Simulation summary

NiRh3 (Pm-3m, #221), (1 1 1) slab, 8.6 Å film by PBEsol+DMFT -> highest long-lived on-site d-electron moment in the paramagnetic (PM) phase 0.495 Bohr magnetons, largest unscreened (instantaneous) d-shell local moment 1.312 Bohr magnetons, quasiparticle mass renormalisation 1.639
FeNi3Pt4 (I4/mmm, #139) by PBEsol+DMFT -> highest long-lived on-site d-electron moment in the paramagnetic (PM) phase 2.833 Bohr magnetons, largest unscreened (instantaneous) d-shell local moment 3.002 Bohr magnetons
Fe2H2TiZr (C2/m, #12) by PBEsol+DMFT -> highest long-lived on-site d-electron moment in the paramagnetic (PM) phase 0.446 Bohr magnetons, largest unscreened (instantaneous) d-shell local moment 1.749 Bohr magnetons, quasiparticle mass renormalisation 1.578
AlCoIrV (F-43m, #216), (1 1 0) slab, 6.2 Å film by PBEsol+DMFT -> highest long-lived on-site d-electron moment in the paramagnetic (PM) phase 0.512 Bohr magnetons, largest unscreened (instantaneous) d-shell local moment 1.951 Bohr magnetons, quasiparticle mass renormalisation 1.498
tetragonal FeSi2, (0 0 1) slab, 10.2 Å film by PBEsol+DMFT -> highest long-lived on-site d-electron moment in the paramagnetic (PM) phase 0.150 Bohr magnetons, largest unscreened (instantaneous) d-shell local moment 1.595 Bohr magnetons, quasiparticle mass renormalisation 1.139
Fe2GaZn (P4/mmm, #123), neutral zinc-site vacancy (V_{Zn}), 32-atom cell by PBEsol+DMFT -> highest long-lived on-site d-electron moment in the paramagnetic (PM) phase 2.007 Bohr magnetons, largest unscreened (instantaneous) d-shell local moment 2.402 Bohr magnetons
Nb2Mn3Ge (P63/mmc) by PBEsol+DMFT -> highest long-lived on-site d-electron moment in the paramagnetic (PM) phase 1.292 Bohr magnetons, largest unscreened (instantaneous) d-shell local moment 2.362 Bohr magnetons
L12 PtNi3 (Pm-3m) by PBEsol+DMFT -> highest long-lived on-site d-electron moment in the paramagnetic (PM) phase 0.307 Bohr magnetons, largest unscreened (instantaneous) d-shell local moment 1.053 Bohr magnetons
Ge6Mn6Sm (P6/mmm, #191) by PBEsol+DMFT -> highest long-lived on-site d-electron moment in the paramagnetic (PM) phase 1.737 Bohr magnetons, largest unscreened (instantaneous) d-shell local moment 2.522 Bohr magnetons
Co5Pd3 (R3m, #160), copper replacing cobalt (Cu_{Co}) (site 3 of 5), 20% Cu by PBEsol+DMFT -> highest long-lived on-site d-electron moment in the paramagnetic (PM) phase 1.780 Bohr magnetons, largest unscreened (instantaneous) d-shell local moment 1.941 Bohr magnetons
AlB2-type B2V, (10-11) slab, 11.7 Å film by PBEsol+DMFT -> highest long-lived on-site d-electron moment in the paramagnetic (PM) phase 0.150 Bohr magnetons, largest unscreened (instantaneous) d-shell local moment 1.779 Bohr magnetons, quasiparticle mass renormalisation 1.195
Fe6Ga (R-3m, #166), (0001) slab, 11.4 Å film by PBEsol+DMFT -> highest long-lived on-site d-electron moment in the paramagnetic (PM) phase 2.729 Bohr magnetons, largest unscreened (instantaneous) d-shell local moment 2.868 Bohr magnetons
Co4Ni4Ti (I4/mmm, #139) by PBEsol+DMFT -> highest long-lived on-site d-electron moment in the paramagnetic (PM) phase 0.724 Bohr magnetons, largest unscreened (instantaneous) d-shell local moment 1.609 Bohr magnetons, quasiparticle mass renormalisation 2.061
MgCo2As2 (Fmmm) by PBEsol+DMFT -> highest long-lived on-site d-electron moment in the paramagnetic (PM) phase 0.281 Bohr magnetons, largest unscreened (instantaneous) d-shell local moment 1.375 Bohr magnetons, quasiparticle mass renormalisation 1.514
CrPt5 (Cmmm, #65), (0 1 0) slab, 5.8 Å film by PBEsol+DMFT -> highest long-lived on-site d-electron moment in the paramagnetic (PM) phase 3.364 Bohr magnetons, largest unscreened (instantaneous) d-shell local moment 3.626 Bohr magnetons
Al2CoIr (P4/mmm, #123) by PBEsol+DMFT -> highest long-lived on-site d-electron moment in the paramagnetic (PM) phase 0.239 Bohr magnetons, largest unscreened (instantaneous) d-shell local moment 1.346 Bohr magnetons, quasiparticle mass renormalisation 1.503